Simulation summary

When the gas-phase dissociative electron attachment e⁻ + RhCp(C2H4)(CO) → RhCp(CO)⁻ + C2H4 is calculated with B2GP-PLYP-D3(BJ)//ωB97X-D3(BJ) (remark: not checked against measurements), the 0 K thermochemical threshold energy is 0.55 eV.
When the gas-phase dissociative electron attachment e⁻ + Ru(EtCp)Me(CO)2 → Ru(EtCp)(CO)2 + CH3⁻ is calculated with PBE0-D3(BJ)//ωB97X-D3(BJ) (remark: not checked against measurements), the 0 K thermochemical threshold energy is 2.34 eV.